Calculated properties

With r2SCAN, we obtain for Si at the (11-21)[1-100] symmetric tilt grain boundary in hcp Ru (substitutional at Ru site, 2.39 solute atoms/nm²) (remark: the solute changed the boundary's structure) a shortest Si-Ru contact of 2.41 Å, a q_Bader(Si solute) of 0.53 e and a dilation normal to the GB plane relative to the clean GB of -0.03 Å.